DFT results

amorphous InGaZnO4, O atom (neighbours Ga at 1.89 Å (which has 4 O), Ga at 1.92 Å (4 O), In at 2.20 Å (5 O), Zn at 2.20 Å (5 O); 2.54 Å from the defect) at an O vacancy (charge +2; the missing O was bonded to 3 In and 1 Ga; nearest metals Ga at 2.2 Å, In at 2.2 Å, In at 2.3 Å, In at 2.6 Å and Ga at 3.4 Å), broadening = 1 eV, energy calibrated to expt. ZnO peak | LAK with a full core hole on r2SCAN geometries (remark: such values missed their lab check; a learned potential made the glass) | onset of the O K-edge absorption (where the cross-section reaches 0.25 Mb) 532.41 eV | centroid of the O K-edge absorption (over 528 to 548 eV) 538.78 eV | peak energy of the O K-edge absorption (1st of 4 peaks) 533.8 eV | peak energy of the O K-edge absorption (2nd of 4 peaks) 536.7 eV | peak energy of the O K-edge absorption (3rd of 4 peaks) 539.3 eV | peak energy of the O K-edge absorption (4th of 4 peaks) 545.0 eV
amorphous multicomponent oxide with In, Ga and Zn cations in a mole ratio of 4:1:1, O atom (neighbours Ga at 1.85 Å (which has 5 O), In at 2.07 Å (6 O), In at 2.17 Å (6 O)), melt-quench model no. 4, without defects, 1 eV smearing, energy calibration from the experimental ZnO peak position | LAK with a full core hole on r2SCAN geometries (remark: such values missed their lab check; a learned potential made the glass) | onset of the O K-edge absorption (where the cross-section reaches 0.25 Mb) 532.32 eV | centroid of the O K-edge absorption (over 528 to 548 eV) 538.47 eV | peak energy of the O K-edge absorption (1st of 2 peaks) 534.0 eV | peak energy of the O K-edge absorption (2nd of 2 peaks) 538.7 eV
amorphous multicomponent oxide with In, Ga and Zn cations in a mole ratio of 4:2:3, O atom (neighbours In at 2.10 Å (which has 5 O), Zn at 2.13 Å (4 O), In at 2.13 Å (6 O), In at 2.17 Å (5 O)), melt-quench model no. 3, without defects, 1 eV smearing, energy calibration from the experimental ZnO peak position | r2SCAN with half a core hole (remark: such values missed their lab check; a learned potential made the glass) | onset of the O K-edge absorption (where the cross-section reaches 0.25 Mb) 531.41 eV | centroid of the O K-edge absorption (over 528 to 548 eV) 538.64 eV | peak energy of the O K-edge absorption (1st of 3 peaks) 534.1 eV | peak energy of the O K-edge absorption (2nd of 3 peaks) 538.7 eV | peak energy of the O K-edge absorption (3rd of 3 peaks) 542.6 eV
amorphous multicomponent oxide with In, Ga and Zn cations in a mole ratio of 1:2:1, O atom (neighbours Ga at 1.85 Å (which has 4 O), Ga at 1.86 Å (5 O), In at 2.23 Å (6 O)), melt-quench model no. 1, without defects, 1 eV smearing, energy calibration from the experimental ZnO peak position | r2SCAN with a full core hole (remark: such values missed their lab check; a learned potential made the glass) | onset of the O K-edge absorption (where the cross-section reaches 0.25 Mb) 532.15 eV | centroid of the O K-edge absorption (over 528 to 548 eV) 538.51 eV | peak energy of the O K-edge absorption (1st of 2 peaks) 533.5 eV | peak energy of the O K-edge absorption (2nd of 2 peaks) 537.3 eV
amorphous Ga2O3, O atom (neighbours Ga at 1.77 Å (which has 4 O), Ga at 1.80 Å (5 O)), melt-quench model no. 4, without defects, 1 eV smearing, energy calibration from the experimental ZnO peak position | r2SCAN with half a core hole (remark: such values missed their lab check; a learned potential made the glass) | onset of the O K-edge absorption (where the cross-section reaches 0.25 Mb) 532.13 eV | centroid of the O K-edge absorption (over 528 to 548 eV) 539.01 eV | peak energy of the O K-edge absorption (1st of 2 peaks) 534.2 eV | peak energy of the O K-edge absorption (2nd of 2 peaks) 539.3 eV
amorphous multicomponent oxide with In, Ga and Zn cations in a mole ratio of 5:1:6, O atom (neighbours Ga at 1.86 Å (which has 4 O), Zn at 1.99 Å (4 O), Zn at 2.00 Å (5 O), In at 2.42 Å (6 O); 2.08 Å from the defect) at an O vacancy (charge +2; the missing O was bonded to 2 In and 2 Zn; nearest metals Zn at 2.3 Å, In at 2.4 Å, Zn at 2.5 Å, In at 2.6 Å and Zn at 3.0 Å), broadening = 1 eV, energy calibrated to expt. ZnO peak | LAK with a full core hole on r2SCAN geometries (remark: such values missed their lab check; a learned potential made the glass) | onset of the O K-edge absorption (where the cross-section reaches 0.25 Mb) 532.05 eV | centroid of the O K-edge absorption (over 528 to 548 eV) 538.83 eV | peak energy of the O K-edge absorption (1st of 4 peaks) 534.6 eV | peak energy of the O K-edge absorption (2nd of 4 peaks) 537.7 eV | peak energy of the O K-edge absorption (3rd of 4 peaks) 539.7 eV | peak energy of the O K-edge absorption (4th of 4 peaks) 543.9 eV
amorphous In-Ga-Zn oxide (In:Ga:Zn = 1:3:6), O atom (of a hydroxyl; neighbours Ga at 1.85 Å (which has 5 O), Ga at 2.04 Å (5 O); H at 0.982 Å; 0.98 Å from the defect) at interstitial H (charge +1; as a hydroxyl; nearest metals Zn at 2.4 Å, Ga at 2.4 Å, Ga at 2.5 Å, Ga at 2.5 Å and Zn at 2.6 Å), 1 eV broadening, energy scale calibrated to ZnO's measured peak | LAK with a full core hole on r2SCAN geometries (remark: such values missed their lab check; a learned potential made the glass; includes a lasting rearrangement of the glass) | onset of the O K-edge absorption (where the cross-section reaches 0.25 Mb) 534.18 eV | centroid of the O K-edge absorption (over 528 to 548 eV) 539.80 eV | peak energy of the O K-edge absorption (the only peak) 538.4 eV
amorphous In-Zn oxide (In:Zn = 1:3), O atom (of a hydroxyl; neighbours Zn at 2.16 Å (which has 4 O), In at 2.25 Å (5 O), Zn at 2.26 Å (5 O); H at 0.974 Å; 0.97 Å from the defect) at interstitial H (charge +1; as a hydroxyl; nearest metals Zn at 2.2 Å, Zn at 2.3 Å, In at 2.7 Å, In at 2.8 Å and Zn at 2.9 Å), 1 eV broadening, energy scale calibrated to ZnO's measured peak | r2SCAN with a full core hole (remark: such values missed their lab check; a learned potential made the glass) | onset of the O K-edge absorption (where the cross-section reaches 0.25 Mb) 533.22 eV | centroid of the O K-edge absorption (over 528 to 548 eV) 538.80 eV | peak energy of the O K-edge absorption (the only peak) 535.8 eV
amorphous In-Ga-Zn oxide (In:Ga:Zn = 3:1:1), mean spectrum of 8 random O atoms, defect-free, quenched sample 4, 1 eV broadening, energy scale calibrated to ZnO's measured peak | LAK with a full core hole on r2SCAN geometries (remark: such values missed their lab check; a learned potential made the glass) | onset of the O K-edge absorption (where the cross-section reaches 0.25 Mb) 531.75 eV | centroid of the O K-edge absorption (over 528 to 548 eV) 538.38 eV | peak energy of the O K-edge absorption (1st of 2 peaks) 533.7 eV | peak energy of the O K-edge absorption (2nd of 2 peaks) 537.0 eV
amorphous multicomponent oxide with In, Ga and Zn cations in a mole ratio of 1:1:4, O atom (of a hydroxyl; neighbours Zn at 2.07 Å (which has 4 O), In at 2.22 Å (5 O); H at 0.998 Å; 1.0 Å from the defect) at interstitial H (charge +1; as a hydroxyl; nearest metals Zn at 2.5 Å, In at 2.6 Å, Ga at 2.7 Å, In at 2.8 Å and Zn at 2.9 Å), broadening = 1 eV, energy calibrated to expt. ZnO peak | LAK with a full core hole on r2SCAN geometries (remark: such values missed their lab check; a learned potential made the glass) | onset of the O K-edge absorption (where the cross-section reaches 0.25 Mb) 532.48 eV | centroid of the O K-edge absorption (over 528 to 548 eV) 539.38 eV | peak energy of the O K-edge absorption (1st of 4 peaks) 535.0 eV | peak energy of the O K-edge absorption (2nd of 4 peaks) 537.0 eV | peak energy of the O K-edge absorption (3rd of 4 peaks) 539.4 eV | peak energy of the O K-edge absorption (4th of 4 peaks) 545.5 eV
amorphous In-Ga oxide (In:Ga = 3:1), O atom (neighbours In at 2.14 Å (which has 6 O), In at 2.19 Å (6 O), In at 2.19 Å (6 O), In at 2.35 Å (6 O)), defect-free, quenched sample 4, 1 eV broadening, energy scale calibrated to ZnO's measured peak | r2SCAN with half a core hole (remark: such values missed their lab check; a learned potential made the glass) | onset of the O K-edge absorption (where the cross-section reaches 0.25 Mb) 531.47 eV | centroid of the O K-edge absorption (over 528 to 548 eV) 538.29 eV | peak energy of the O K-edge absorption (1st of 3 peaks) 533.6 eV | peak energy of the O K-edge absorption (2nd of 3 peaks) 536.0 eV | peak energy of the O K-edge absorption (3rd of 3 peaks) 538.5 eV
amorphous In-Zn-O with In:Zn = 1:1, O atom (neighbours In at 2.02 Å (which has 5 O), In at 2.06 Å (6 O), In at 2.16 Å (5 O)), melt-quench model no. 1, without defects, 1 eV smearing, energy calibration from the experimental ZnO peak position | LAK with a full core hole on r2SCAN geometries (remark: such values missed their lab check; a learned potential made the glass) | onset of the O K-edge absorption (where the cross-section reaches 0.25 Mb) 531.23 eV | centroid of the O K-edge absorption (over 528 to 548 eV) 538.12 eV | peak energy of the O K-edge absorption (1st of 3 peaks) 533.4 eV | peak energy of the O K-edge absorption (2nd of 3 peaks) 539.2 eV | peak energy of the O K-edge absorption (3rd of 3 peaks) 544.8 eV
amorphous multicomponent oxide with In, Ga and Zn cations in a mole ratio of 3:1:2, O atom (neighbours Zn at 2.00 Å (which has 4 O), Zn at 2.00 Å (4 O), Ga at 2.09 Å (5 O), In at 2.16 Å (6 O)), melt-quench model no. 1, without defects, 1 eV smearing, energy calibration from the experimental ZnO peak position | r2SCAN with a full core hole (remark: such values missed their lab check; a learned potential made the glass) | onset of the O K-edge absorption (where the cross-section reaches 0.25 Mb) 531.54 eV | centroid of the O K-edge absorption (over 528 to 548 eV) 538.63 eV | peak energy of the O K-edge absorption (1st of 4 peaks) 533.8 eV | peak energy of the O K-edge absorption (2nd of 4 peaks) 536.9 eV | peak energy of the O K-edge absorption (3rd of 4 peaks) 539.5 eV | peak energy of the O K-edge absorption (4th of 4 peaks) 541.9 eV